{"formula": "α-cristobalite SiO2(101) with 4.9 single silanols per nm²", "case": "C atom (in CH3; bonded to 3 H, and to Si of the surface) of reacted GaMe (split into GaHO (with OH from the slab, with no bond to the surface) and CH3 (on Si)), coverage 0.61 per nm²", "xc": "PBEsol ΔSCF on r²SCAN+rVV10 geometries", "remark": "not checked against measurements; other products may be lower", "core-level C 1s binding-energy shift (relative to C bonded to 3 H and Ga in gaseous GaMe) [eV]": 0.37}